According to r²SCAN, Ir4InB4 in #86 has an intraband plasma frequency of 2.38 eV, a square root of the mean-square Fermi velocity of 3.92 ×10⁵ m/s, a bulk resistivity × electron mean free path of 35.7 ×10⁻¹⁶ Ω m², an ωp,min of 1.95 eV, a highest plasma frequency ωp in any direction of 3.05 eV and a ρλ along the most favorable axis of 23.0 ×10⁻¹⁶ Ω m². According to r²SCAN, Ti2PdZn8 in #12 has an intraband plasma frequency of 3.30 eV, a square root of the mean-square Fermi velocity of 4.06 ×10⁵ m/s, a bulk resistivity × electron mean free path of 19.7 ×10⁻¹⁶ Ω m², an ωp,min of 2.45 eV, a highest plasma frequency ωp in any direction of 4.29 eV and a ρλ along the most favorable axis of 11.8 ×10⁻¹⁶ Ω m². At the r²SCAN level, Y4Mg5Sn6 in #36 shows a N_4d(EF) of Y in states/(eV·Y atom) of 0.17, a N_5s(EF) of Sn in states/(eV·Sn atom) of 0.005 and a N_5p(EF) of Sn in states/(eV·Sn atom) of 0.11. According to r²SCAN, Sr2MgCu3Sb4 in #115 has an electric field gradient Vzz at Sr of 1.79 ×10²¹ V/m², an asymmetry parameter η of the Sr EFG tensor of 0.08, a modulus of the strontium nuclear quadrupole coupling e²Qq/h of 13.2 MHz, a highest pure quadrupole resonance frequency of strontium of 2.20 MHz, an electric field gradient Vzz at Mg of -0.34 ×10²¹ V/m² and an asymmetry parameter η of the Mg EFG tensor of 0.00. According to r²SCAN, AgAu5In2 in #55 has a volume of 18.4 Å³ per atom. At the r²SCAN level, Cs4NaU3O12 in #229 shows a volume of 17.7 Å³ per atom. According to r²SCAN, Hf2PdPt3 in P4mm has a resistivity–mean free path product along the worst axis of 15.8 ×10⁻¹⁶ Ω m². According to HSE, LaBiS3 in #11 has a calculated Eg of 1.88 eV. According to r2SCAN shifted to the HSE06 gap, scheelite-type yttrium orthoarsenate has an E_onset (direct absorption, α = 1/μm) of 6.17 eV, a calculated absorption onset energy minus bandgap of 0.03 eV, an E_onset (direct absorption, α = 10/μm) of 6.60 eV, a direct optical absorption coefficient α at λ = 589 nm of 0.00 per μm and a theoretical maximum power conversion efficiency of a 0.5 μm thick solar cell from direct absorption of 0.0 %. At the r2SCAN+rVV10 level, C16H10F2O3 in P-1 shows a distance between the nearest carbon and hydrogen atoms of 1.08 Å, a distance between the nearest carbon and oxygen atoms of 1.24 Å, a distance between the nearest carbon and fluorine atoms of 1.34 Å and a C–C nearest-neighbor distance of 1.36 Å. At the r²SCAN level, Ag4Te in #87 shows a stiffness matrix element C11 of 102 GPa, a stiffness matrix element C12 of 55.3 GPa, a stiffness matrix element C13 of 62.4 GPa, a stiffness matrix element C33 of 104 GPa, a stiffness matrix element C44 of 19.3 GPa and a stiffness matrix element C66 of 0.2 GPa. At the r²SCAN level, Co3NiB4 in #6 shows a stiffness matrix element C46 of 7.3 GPa. At the r²SCAN level, CsTeF5 (caesium pentafluorotellurate(IV)) in #62 shows a stiffness matrix element C11 of 12.6 GPa, a stiffness matrix element C12 of 11.1 GPa, a stiffness matrix element C13 of 10.7 GPa, a stiffness matrix element C22 of 22.1 GPa, a stiffness matrix element C23 of 12.3 GPa and a stiffness matrix element C33 of 28.5 GPa. According to r²SCAN, EuIr3Ge7 in #167 has a density of states at the Fermi energy including spin-orbit interaction of 0.36 per eV per atom. At the r²SCAN level, VSi2 in Fddd shows a N_3d(EF) of V in states/(eV·V atom) of 1.02 and a N_3p(EF) of Si in states/(eV·Si atom) of 0.083. According to r2SCAN+rVV10, BaS2 (barium disulfide) in #15 has a modulus of the sulfur nuclear quadrupole coupling e²Qq/h of 44.9 MHz and a highest pure quadrupole resonance frequency of sulfur of 22.5 MHz.